hydroxylated (0001) surface of wurtzite ZnO with 5.6 bridging OH groups per nm², surface Zn atom (bonded to 3 O, and to Cl of the adsorbate; 1.4 Å below the adsorbate-free surface's top heavy atom; Zn-O 1.92 to 1.96 Å, Zn-adsorbate Cl 2.41 Å) beside intact adsorbed HfCl4, coverage = 0.92/nm2 by r²SCAN ΔSCF on r²SCAN+rVV10 geometries (remark: its lab check passed, but had no case like this; the slab has an unscreened polarization field; the slab's own field lowers the top's lines by roughly 0.2 eV against the substrate's; a bond of the surface opens) → Zn 2p3/2 CLS relative to the substrate component 0.43 eV, Zn 2p3/2 XPS shift due to initial-state effects, measured from the substrate's own peak 0.41 eV